Simulation summary

Crystal, Symmetry, Theory, Result
ZrTi4Cu, P4/mmm, r2SCAN, interband ε2 (3 eV) 15; interband ε2 (5 eV) 7.9
VCoAl2, P4/mmm, r2SCAN, interband ε2 (0.5 eV) 60; interband ε2 (0.75 eV) 43; interband ε2 (1 eV) 35; interband ε2 (1.25 eV) 28; interband ε2 (1.5 eV) 23; interband ε2 (2 eV) 17
SmOs2Si2, I4/mmm, r2SCAN, interband ε2 (3 eV) 10; interband ε2 (5 eV) 10
Ag3Sc3SnSe8, R-3m, r2SCAN, interband ε2 (0.5 eV) 0.86; interband ε2 (0.75 eV) 0.84; interband ε2 (1 eV) 0.89; interband ε2 (1.25 eV) 1.1; interband ε2 (1.5 eV) 1.1; interband ε2 (2 eV) 3.3
Y2MgGeC, P4/mmm, r2SCAN, interband ε2 (3 eV) 13; interband ε2 (5 eV) 6.9
SrMg5Al2, Immm, r2SCAN, interband ε2 (3 eV) 9.6; interband ε2 (5 eV) 1.6
Sc3RhIn2Al3, P-62m, r2SCAN, interband ε2 (0.5 eV) 51; interband ε2 (0.75 eV) 35; interband ε2 (1 eV) 25; interband ε2 (1.25 eV) 21; interband ε2 (1.5 eV) 20; interband ε2 (2 eV) 19
Sc2Hf2BiSb, I4mm, r2SCAN, interband ε2 (3 eV) 15; interband ε2 (5 eV) 12
Ca3Pd9AuB2, P-3m1, r2SCAN, interband ε2 (3 eV) 8.6; interband ε2 (5 eV) 4.4
CuAuO2, P63/mmc, r2SCAN, interband ε2 (3 eV) 6.9; interband ε2 (5 eV) 6.2
Y6SbS5, C2/m, r2SCAN, interband ε2 (0.5 eV) 55; interband ε2 (0.75 eV) 41; interband ε2 (1 eV) 18; interband ε2 (1.25 eV) 8.4; interband ε2 (1.5 eV) 4.9; interband ε2 (2 eV) 2.6
ErMn2, P63/mmc, r2SCAN, interband ε2 (0.5 eV) 50; interband ε2 (0.75 eV) 40; interband ε2 (1 eV) 34; interband ε2 (1.25 eV) 31; interband ε2 (1.5 eV) 25; interband ε2 (2 eV) 17
Sr3Rh7Sn2, R-3m, r2SCAN, interband ε2 (3 eV) 9.4; interband ε2 (5 eV) 6.3
Mg2Ir3PdSi4, P-4m2, r2SCAN, interband ε2 (3 eV) 9.4; interband ε2 (5 eV) 6.3
Cu3AsS, P21/m, r2SCAN, interband ε2 (3 eV) 3.3; interband ε2 (5 eV) 10
Ti2AgN, Cmcm, r2SCAN, interband ε2 (3 eV) 11; interband ε2 (5 eV) 8.1
PaCu4Al2, I4/mmm, r2SCAN, interband ε2 (0.5 eV) 48; interband ε2 (0.75 eV) 42; interband ε2 (1 eV) 44; interband ε2 (1.25 eV) 32; interband ε2 (1.5 eV) 29; interband ε2 (2 eV) 28
MgPd5Cu2, I4/mmm, r2SCAN, interband ε2 (0.5 eV) 53; interband ε2 (0.75 eV) 33; interband ε2 (1 eV) 28; interband ε2 (1.25 eV) 24; interband ε2 (1.5 eV) 21; interband ε2 (2 eV) 14
CaMg2AgIn4, R-3m, r2SCAN, interband ε2 (0.5 eV) 149; interband ε2 (0.75 eV) 105; interband ε2 (1 eV) 55; interband ε2 (1.25 eV) 34; interband ε2 (1.5 eV) 22; interband ε2 (2 eV) 14
MoSi2-type Ti2Zn, I4/mmm, r2SCAN, interband ε2 (3 eV) 12; interband ε2 (5 eV) 5.2
Y2ScZrAs4, P2/m, r2SCAN, interband ε2 (3 eV) 11; interband ε2 (5 eV) 9.3
MgPd6As, P4/mmm, r2SCAN, interband ε2 (0.5 eV) 40; interband ε2 (0.75 eV) 45; interband ε2 (1 eV) 48; interband ε2 (1.25 eV) 36; interband ε2 (1.5 eV) 32; interband ε2 (2 eV) 31
Sc3Ni8Zn, R3m, r2SCAN, interband ε2 (0.5 eV) 90; interband ε2 (0.75 eV) 66; interband ε2 (1 eV) 40; interband ε2 (1.25 eV) 42; interband ε2 (1.5 eV) 37; interband ε2 (2 eV) 18
Cu5S4, I-42m, r2SCAN, interband ε2 (3 eV) 2.4; interband ε2 (5 eV) 4.5
Sc3ZrC2Te2, P3m1, r2SCAN, interband ε2 (0.5 eV) 24; interband ε2 (0.75 eV) 5.3; interband ε2 (1 eV) 5.0; interband ε2 (1.25 eV) 10; interband ε2 (1.5 eV) 7.7; interband ε2 (2 eV) 12
La2PtAuAl6, P4mm, r2SCAN, interband ε2 (0.5 eV) 36; interband ε2 (0.75 eV) 49; interband ε2 (1 eV) 33; interband ε2 (1.25 eV) 28; interband ε2 (1.5 eV) 31; interband ε2 (2 eV) 21
Ba2SrGa2Si2, Immm, r2SCAN, interband ε2 (3 eV) 14; interband ε2 (5 eV) 6.9
CaMg3Ga4, P4/mmm, r2SCAN, interband ε2 (0.5 eV) 128; interband ε2 (0.75 eV) 79; interband ε2 (1 eV) 55; interband ε2 (1.25 eV) 34; interband ε2 (1.5 eV) 21; interband ε2 (2 eV) 8.5
Y2MgIr4Ge3, P-4m2, r2SCAN, interband ε2 (0.5 eV) 52; interband ε2 (0.75 eV) 35; interband ε2 (1 eV) 27; interband ε2 (1.25 eV) 20; interband ε2 (1.5 eV) 13; interband ε2 (2 eV) 17
AuAs4, P21/c, r2SCAN, interband ε2 (0.5 eV) 18; interband ε2 (0.75 eV) 17; interband ε2 (1 eV) 15; interband ε2 (1.25 eV) 14; interband ε2 (1.5 eV) 15; interband ε2 (2 eV) 16
Ca2Pt4GaGe3, P-4m2, r2SCAN, interband ε2 (0.5 eV) 89; interband ε2 (0.75 eV) 57; interband ε2 (1 eV) 40; interband ε2 (1.25 eV) 25; interband ε2 (1.5 eV) 20; interband ε2 (2 eV) 13
Sr2PdAu3As4, P-4m2, r2SCAN, interband ε2 (0.5 eV) 47; interband ε2 (0.75 eV) 55; interband ε2 (1 eV) 34; interband ε2 (1.25 eV) 19; interband ε2 (1.5 eV) 11; interband ε2 (2 eV) 8.6